We ran HSE06 on a neutral Mn-site vacancy (V_Mn) in TiMnGaC in P-6m2 (32-atom cell, from the pure elements) (remark: doubtful: it includes the strain energy of another functional's geometry) and found that its defect formation energy is 2.20 eV. We ran r2SCAN+SOC on a neutral Al-site vacancy (V_Al) in In5Al in Cmmm (36-atom cell, Al-rich) (remark: doubtful: the cells may differ in a second way, such as a distortion that only some of them made, so their differences needn't come from the stated change) and found that its defect formation energy is -0.55 eV. We ran PBEsol on a neutral Cu-site vacancy (V_Cu) (site 2 of 2) in Cu6ZnGa in P-6m2 (24-atom cell, from the pure elements) and found that its defect formation energy is 0.91 eV. We ran MACE-MPA-0 (machine-learned potential) on a neutral Li-site vacancy (V_Li) in a sheet of Li2TeI6 (63-atom cell, from the pure elements) and found that its defect formation energy is 2.61 eV. When a neutral La-site vacancy (V_La) (7-fold site) in La5Pb3Sb in P63/mcm (36-atom cell, from the pure elements) is calculated with PET-OMAD-S (machine-learned potential), the defect formation energy is 2.18 eV. When a neutral Sb-on-Pd antisite defect (Sb_Pd) (site 4 of 5) in Pd12CuSb3 in P4/mmm (32-atom cell, from the pure elements) is calculated with BEEF-vdW (remark: doubtful: it includes the strain energy of another functional's geometry), the defect formation energy is 0.23 eV. We ran LDA on a neutral Al-on-Ga antisite defect (Al_Ga) (site 4 of 5) in Ga5Al2P4Sb3 in Cm (42-atom cell, from the pure elements) (remark: doubtful: it includes the strain energy of another functional's geometry) and found that its defect formation energy is -0.13 eV. We ran SevenNet-l3i5+D3(BJ) (machine-learned potential) on a neutral Hf-site vacancy (V_Hf) (site 3 of 3) in Hf3Ti2S2Se8 in P3m1 (45-atom cell, from the pure elements) and found that its defect formation energy is 7.26 eV. We ran LDA on a neutral Sn-site vacancy (V_Sn) in a sheet of MnSnS4 (36-atom cell, from the pure elements) and found that its defect formation energy is 2.36 eV. We ran r2SCAN+SOC on a neutral Au-on-Ag antisite defect (Au_Ag) in Pd2AuAgSn4 in P2/m (32-atom cell, from the pure elements) (remark: doubtful: it includes the strain energy of another functional's geometry) and found that its defect formation energy is -0.53 eV. When neutral interstitial Ir (Ir_i) in IrIn2 in Fm-3m (24-atom cell, Ir-rich) is calculated with r2SCAN, the defect formation energy is -0.09 eV. We ran r2SCAN on a neutral Ir-on-Mo antisite in Ti4MoIr3 in I4/mmm (32-atom cell, from the pure elements) and found that its defect formation energy is 0.05 eV. When a neutral Pt-on-Pd antisite in Pt2PdAl in P4/mbm (32-atom cell, from the pure elements) is calculated with r2SCAN+SOC (remark: doubtful: it includes the strain energy of another functional's geometry), the defect formation energy is 0.04 eV. When a neutral Zn-site vacancy (V_Zn) in La3Zn2Sn2 in Immm (35-atom cell, from the pure elements) is calculated with HSE06 (remark: doubtful: it includes the strain energy of another functional's geometry), the defect formation energy is 1.29 eV. When a neutral As-site vacancy (V_As) (site 2 of 2) in Sr3Ga2As4 in C2/c (36-atom cell, from the pure elements) is calculated with PBEsol, the defect formation energy is 2.23 eV. When a neutral N vacancy (site 2 of 4) in InGa5N4As2 in Cm (36-atom cell, from the pure elements) is calculated with r2SCAN, the defect formation energy is 2.32 eV.